Computed values

| Compound | Space group | Case | Method | Remark | Result |
|---|---|---|---|---|---|
| Y₂Al₃BN₆ | P3m1 | - | HSE06 hybrid DFT | - | theoretical band gap 2.9 eV |
| ordered CdSe₀.₅Te₀.₅ | R3m | +1.5% biaxial strain in the (0001) plane | vdW-DF2 | without LO-TO splitting | top optical phonon 153 cm⁻¹ |